| Formula | Space group | System | Functional | Remark | Zinc-67 hyperfine interaction along the principal axis of weakest coupling [MHz] | ⁶⁷Zn HFC tensor eigenvalue of intermediate magnitude [MHz] | ⁶⁷Zn HFC tensor eigenvalue of greatest magnitude [MHz] |
|---|---|---|---|---|---|---|---|
| wurtzite ZnO | P63mc, #186 | defect pair of an Al dopant on a Zn site and a missing Zn atom (AlZn–VZn), charge 0, spin 1/2, about C1 symmetry, nucleus: Zn with 4 O at 1.93 to 2.00 Å, 2.0 Å from the atom with the most spin | HSE06 | the isotropic part lacks core polarization | -15.7 | -16.9 | -21.1 |